Formula & System & Theory & Remark & ¹⁷O quadrupolar coupling constant C_Q [MHz] \\
\hline
InGaZnO$_{4}$ (amorphous) & O atom (bonded to 1 Ga and 3 Zn; 3.22 Å from the defect) at an O vacancy holding two H (charge +2; as one H on metal and a hydroxyl; the missing O was bonded to 2 In, 1 Ga and 1 Zn; nearest metals In at 2.0 Å, Zn at 2.1 Å, Ga at 2.3 Å, In at 2.8 Å and Zn at 3.2 Å) & HSE06 on r²SCAN geometries & such values missed their lab check; a learned potential made the glass & 4.85 \\